Simulation summary

When the removal of one surface atom as H2O(g) on reconstructed NH2-bearing α-cristobalite SiO2(101) carrying 1.2 adsorbed HF per nm² (in-plane supercell area: 1.63 nm2) is calculated with r²SCAN+rVV10 (remark: not checked against measurements; an upper bound; the surface is metastable, as it has a lower form), the energy of removal at the most favourable site found, using surface ligands where any are needed is 4.31 eV.